DFT results

| compound | system | theory | remark | result |
|---|---|---|---|---|
| bare α-Al2O3(0001) | Si atom (in C2H6ClSi; bonded to 2 C and Cl, and to O of the surface) of reacted SiMe2Cl2 (split into C2H6ClSi (on O) and Cl (on Al)), coverage 0.73 per nm² | r²SCAN ΔSCF on r²SCAN+rVV10 geometries | not checked against measurements; other products may be lower | core-level Si 2p3/2 binding-energy shift (relative to Si bonded to 2 C and 2 Cl in gaseous SiMe2Cl2) -1.21 eV; initial-state part of the Si 2p3/2 shift (relative to Si bonded to 2 C and 2 Cl in gaseous SiMe2Cl2) -0.35 eV; final-state (screening) part of the Si 2p3/2 shift (relative to Si bonded to 2 C and 2 Cl in gaseous SiMe2Cl2) -0.86 eV |
| hydroxylated α-cristobalite SiO₂(101) (single silanols, 4.9 OH/nm²) | band of the symmetric Hf-N stretch of N bonded to two C and Hf (mixed with the rock of CH3 bonded to N; symmetric N-C stretch of CH3 bonded to N; one mode per cell) at the reacting site after the step Zn-O-H* + Hf(NMe2)4 → Zn-O-Hf(NMe2)3* + HNMe2 (earlier: ZnMe2 binds at O-H and loses Me as CH4, then H2O replaces the grafted group's Me with OH, releasing CH4), 1.6 nm² cell | PBEsol | not checked against measurements; the product may have lower forms | infrared band strength per cell for out-of-plane polarisation 12 km/mol |
| Co atom dissolved interstitially in amorphous GeS₂ | charge -1, Fermi level at mid-gap, mean over cells' lowest sites | DD-PBE0 on r²SCAN geometries | not checked against measurements; a learned potential made the glass; the guest binds to a flaw of the glass in some cells | solution energy relative to a free cobalt atom -3.85 eV |
| ML SiSe (structure type: SnS) | relaxed from a polar start | r²SCAN+rVV10 | not checked against measurements; another form is lower than the polar one | a_armchair 4.818 Å; lattice period along the zigzag axis 3.549 Å; out-of-plane distance Δz between the two surface atomic planes 2.55 Å; polar displacement of the metal atoms along the armchair direction 0.744 Å |
| Y₂O₃ in the amorphous state | reaction Y-O + NH3 → Y-NH2 + H-O of one molecule with one Y-O bond, at one 2.21 Å bond picked as typical, with the attacked Y bonded to 6 O, and the leaving O to 4 Y at angles of 94°, 106° and 132° to the bond | r²SCAN on r²SCAN+rVV10 geometries | the same calculation in r2SCAN+rVV10 missed its lab check on reaction energies; a learned potential made the glass; other bonds change too; the search is unsure in glasses with a metal; the attacked bond doesn't fully break; includes a lasting rearrangement of the glass | reaction energy relative to the gas-phase molecule and the pristine glass (negative = exothermic) 1.73 eV |
| hydroxylated (-111) face of monoclinic-phase HfO₂ bearing 2.3 terminal and 2.3 bridging OH groups per square nanometer | Br atom (in Br2HHfO; bonded to Hf, and to Hf of the surface) of the adsorbed product of the step O-HfBr3* + H2O → O-HfBr2(OH)* + HBr (earlier: HfBr4 binds at O-H and loses Br as HBr), coverage 0.76 per nm² | r²SCAN ΔSCF on r²SCAN+rVV10 geometries | its lab check passed, but had no case like this; the product may have lower forms | Br 3d5/2 binding energy (referenced to the vacuum level of the adsorbate-free surface, calibrated to one measured line) 73.90 eV |
| H₃PO₄-mediated aqueous-phase hydrolysis of the Si–N linkage in SiH-NH at one vertex of a cage-like silicon nitride cluster, Si₄(NH)₆, carrying H at its other vertices | 3 further explicit waters, etchant at 1 mol/L, an alternative to the lowest path found, associative path | ωB97M-V/C-PCM//B3LYP-D4 | this method missed its lab check; ωB97M-V's Si-N barriers are far below those from measured etch rates | activation free energy at 25 °C (largest rise from the reactants or any earlier minimum) 25.7 kJ/mol |
| pristine tantalum (110) substrate | C atom (in C2H5Zn; bonded to 2 H, C and Zn) of reacted ZnEt2 (split into C2H5Zn (on Ta) and C2H5 (on Ta)), coverage 0.81 per nm² | r²SCAN+rVV10 | other products may be lower | d_min(C–H) 1.09 Å; max. C-H bond distance 1.10 Å; r(C-C) 1.53 Å; d_C-Zn 1.96 Å; vertical position with respect to the top non-H surface atom prior to adsorption 4.2 Å |
| individual Hf atom on a free-standing 1H-MoSe₂ monolayer in which O occupies one Se site of the upper Se plane | - | r²SCAN+rVV10 | not checked against measurements; the highest hop lies on one face, not in the crossing; leaving the opening costs more; at its deepest site the atom has taken the place of one Mo, which it pushed off; a lower state that displaces an atom of the sheet isn't counted | permeation barrier across the sheet, referenced to the lowest-energy site 2.04 eV |
| first intermediate in the aqueous oxidation of the Si-Si bond of SiH2(NH2)-SiH3 (a cluster model of silicon-rich nitride) by H2O2 | 3 further explicit waters, etchant at 1 mol/L, multistep oxidation; at this point: with the bond whole | B3LYP-D4/C-PCM | - | Si-Si bond distance (bond to the leaving group) 2.337 Å |
| pristine Mo(110) slab | band of the bend of SiH bonded to four Mo (the higher in wavenumber of 2 such; one mode per cell) at the reacting site before the step SiH2* → SiH* + H* (earlier: SiH4 dissociates at its bond to H, then the fragment gives H to the face), 1.1 nm² cell | PBEsol | such values missed their lab check in r2SCAN+rVV10 | ν̃_harm 573 cm-1 |
| trigonal FOY | Ir_Y center | r²SCAN with HSE06 band edges | spin-orbit coupling matters here, and is left out; less sure for a partly filled d or f shell; the carriers may be the host's own; a charge may not be stable; the host's gap may be too narrow | trap level Et − Ev (+3/+2) 0.89 eV; trap depth Ec − Et (+3/+2) 5.75 eV |
| diamond cubic Si | V_Si–Bi_Si complex, charge 0, spin 1/2, about Cs symmetry, nucleus: Si with 4 Si at 2.36 Å, 3.84 Å from the atom with the most spin, mean of 2 alike | HSE06 | the ground state is unsure; may be spin-contaminated; the isotropic part lacks core polarization | ²⁹Si HFC Axx (principal value of smallest magnitude) -19.9 MHz; ²⁹Si A-tensor principal component of second-largest magnitude -20.7 MHz; ²⁹Si A-tensor eigenvalue of greatest magnitude -33.4 MHz |
| reaction Ni(dmap)* → Ni* + dmap* on Al/Ni-terminated NiAl(110) precovered with 5.3 Al(CH3) per nm² | 0.94 nm² cell, dmap: 1-dimethylamino-2-propoxide | r²SCAN+rVV10//rev-vdW-DF2 | this method puts whole depositions too far uphill; an adsorbed state may be short-lived | ΔE of reaction with adsorbates at infinite separation -0.50 eV |
| amorphous InGaZnO4 (cooled at 3 K/ps) | O atom (bonded to 1 In, 1 Ga and 2 Zn; 2.64 Å from the defect) at an O vacancy with one H 3.6 Å away (charge -1; as H on metal; the missing O was bonded to 2 In and 1 Zn; the metals nearest to the vacant site are Zn at 1.4 Å, Ga at 1.5 Å, In at 2.4 Å, Zn at 2.9 Å and Zn at 3.5 Å) | r²SCAN | not checked against measurements; a learned potential made the glass; metals trap two of the electrons, and in HSE06 such forms are almost never as stable as charge +1; without the cell's charged background, about 0.2 eV higher per unit of positive charge; with the core hole its sign may differ | initial-state O 1s binding energy relative to the average for oxygen in the defect-free film 0.26 eV; initial-state ΔBE(O 1s) vs. the same atom without the defect 0.08 eV |
| bare (100) face of TiN | surface N atom (bonded to 5 Ti, and to Hf of the adsorbate; 0.1 Å above the adsorbate-free surface's top heavy atom) beside the adsorbed product of the step Hf(NMe2)3* → Hf(NMe2)2* + NMe2* (earlier: Hf(NMe2)4 dissociates at its bond to NMe2), coverage 0.86 per nm² | RPBE ΔSCF on r²SCAN+rVV10 geometries | its lab check passed, but had no case like this; the program warned about the relaxation's electronic state; the product may have lower forms | EB(N 1s) (EF = 0, calibrated to one experimental line) 397.19 eV; N 1s core-level shift with respect to the substrate line -0.03 eV |